Computed values

| compound | symmetry | case | method | remark | result |
|---|---|---|---|---|---|
| CsPbBr₃ | R-3c | substitutional Bi impurity at the Pb site, 1 out of 6 | PBEsol | doubtful | net magnetic moment of the simulation cell (spin only) 0.333 μ_B; largest local magnetic moment (spin contribution) 0.091 μ_B |
| CuNiIrS₄ | Imma | substitutional Mn impurity at the Ni site, 1 out of 4 | HISS | - | net magnetic moment of the simulation cell (spin only) 3 μ_B; largest local magnetic moment (spin contribution) 3.583 μ_B |
| HfO2 | P42/nmc | Fe substituting for Hf, 1 in 16 | PBEsol | - | net magnetic moment of the simulation cell (spin only) 4 μ_B; largest local magnetic moment (spin contribution) 2.986 μ_B |
| Cs₂LaLuS₄ | P-3m1 | neutral H interstitial, 32-atom host supercell | BEEF-vdW | - | net magnetic moment of the simulation cell (spin only) 1 μ_B; largest local magnetic moment (spin contribution) 0.109 μ_B |
| KLiSO₄ | P31c | substitutional Cd impurity at the Li site, 1 out of 6 | PBEsol | - | net magnetic moment of the simulation cell (spin only) 1 μ_B; largest local magnetic moment (spin contribution) 0.191 μ_B |
| zinc-blende BeSe | F-43m | Fe substituting for Be, 1 in 27 | PBEsol+SOC | - | net magnetic moment of the simulation cell (spin only) 3.999 μ_B; largest local magnetic moment (spin contribution) 3.183 μ_B; largest single-atom μ_orb (magnitude) 0.094 μ_B |
| InGaWO6 | P-421m | neutral W vacancy, 36-atom cell | PBEsol | - | net magnetic moment of the simulation cell (spin only) 6 μ_B; largest local magnetic moment (spin contribution) 0.875 μ_B |
| double perovskite Ba₂YSbO₆ | - | substitutional Sn impurity at the Sb site, 1 out of 4 | PBEsol | doubtful | net magnetic moment of the simulation cell (spin only) 0.284 μ_B; largest local magnetic moment (spin contribution) 0.025 μ_B |